When a silicon dangling bond back-bonded to three carbon atoms near the interface of SiO2 with the (11-20) face of 4H-SiC (0.8 Å into the 4H-SiC from interface 1, total charge +1, reaction: Si-H + H in a bond of the channel → bare Si + H2) is calculated with HISS (remark: one path at one site in one model; the bonds that change differ from those named; the H2 is bound to the site; may include a change elsewhere in the stack; the same calculation in HSE06 missed its lab check), the forward barrier is 1.27 eV, the reverse barrier is 0.98 eV and the reaction energy (final less initial state) is 0.28 eV.
We ran r2SCAN on an As DB (neighbors: 2 Ga, 1 Al) near the Al2O3/GaAs(001) interface (As-terminated GaAs) (1.0 Å into the GaAs from interface 2, the lower As-terminated (001) face of GaAs against Al2O3, total charge -1, reaction: As-H + H in a bond of the channel → bare As + H2) (remark: one path at one site in one model; a route with other bond changes is lower; the bonds that change differ from those named; not checked against measurements) and found that its forward barrier is 1.00 eV and its reverse barrier is 1.09 eV.
When missing O atom near the interface of amorphous Hf0.5Zr0.5O2 with amorphous SiO2 (1.2 Å into the amorphous Hf0.5Zr0.5O2 from interface 1, total charge +2, reaction: H in the O vacancy + H on a nearby anion → the vacancy + H2) is calculated with HSE06 (remark: one path at one site in one model; may include a change elsewhere in the stack; not checked against measurements), the forward barrier is 1.25 eV, the reverse barrier is 1.15 eV and the reaction energy (final less initial state) is 0.10 eV.